{"compound": "amorphous InGaZnO₄ cooled from the melt at 3 K/ps", "system": "O atom (neighbours Ga at 1.85 Å (which has 4 O), In at 2.06 Å (5 O), In at 2.26 Å (5 O); 3.21 Å from the defect) at an O vacancy (charge 0; the missing O was bonded to 3 In and 1 Zn; nearest metals Zn at 1.7 Å, In at 1.8 Å, In at 2.6 Å, In at 3.1 Å and In at 3.3 Å)", "method": "r2SCAN", "remark": "such values missed their lab check; a learned potential made the glass", "oxygen-17 quadrupolar coupling C_Q [MHz]": 5.07, "ηQ": 0.30}